First-principles data

[PBEsol] Cu at the Σ5 (210)[001] symmetric tilt grain boundary in fcc Al, one solute atom per 0.89 nm² (remark: the same calculation in r2SCAN missed its lab check): segregation energy from a substitutional site in bulk Al (negative if bound) (most stable site) = -0.61 eV
[r2SCAN] Sc segregant at the Ti-terminated Al(111)/TiN(111) coincidence interface, one solute atom per 0.90 nm², with TiN strained -1.7% and -1.7% to fit a 13:12 surface-cell match at 16.1° rotation (remark: not checked against measurements; an idealized interface, with no sites tried inside the TiN): segregation energy from a substitutional site in bulk Al (negative if bound) (most stable site) = -0.32 eV